trigonal Mg2ZnO3 [P-3m1]; harmonic phonons in HSE06 (as a correction to r2SCAN's); average phonon frequency (HSE06) 356.6 cm⁻¹; ZPE (HSE06) 66.3 meV/atom; HSE06-calculated lowest vibrational frequency among modes that double the unit cell (negative for an unstable mode) 86 cm⁻¹; phonon ω_max (HSE06) 692 cm⁻¹
monoclinic Ge5Te6(33-1) slab [C2/m]; r2SCAN+D4; surface energy σ 0.33 J m⁻²
Ba2CuUO6 [I4/m]; HSE06; heat of formation -2.73 eV atom⁻¹
orthorhombic Cu3HfTe4 [Pmc2_1]; rev-vdW-DF2; energy above the convex hull of competing phases 66 meV/atom; density of states at the Fermi level 0.30 per eV per atom